compound & case & theory & remark & harmonic free energy of adsorption at 10 Pa (200 °C) [eV] & harmonic free energy of adsorption at 10 Pa (300 °C) [eV] & harmonic free energy of adsorption at 10 Pa (400 °C) [eV] \\
\hline
Si-terminated HfSi(210) (lattice constants b < c < a) with adsorbed SiH$_{3}$OCH$_{3}$ & - & r2SCAN+rVV10//rev-vdW-DF2 & the same calculation in rev-vdW-DF2 missed its lab check on binding energies & -0.46 & -0.19 & 0.08 \\
Hhfac adsorbed on Al/Cu-terminated η2-CuAl(001) (axes b < c < a) & Hhfac: hexafluoroacetylacetone (enol) & optB88-vdW//rev-vdW-DF2 & the same calculation in rev-vdW-DF2 missed its lab check on binding energies & -1.73 & -1.42 & -1.12 \\